First-principles data

Al7BN8 (No. 8), point defect Gd_Al, atomically ordered alloy, substitution at the 4b Wyckoff site, 4 neighbouring N atoms, average site–N distance 1.90 Å
functional: DD-RSH-CAM
remark: the carriers may be the host's own; a charge may not be stable; a further charge may be stable
minimum stable charge state: -2 e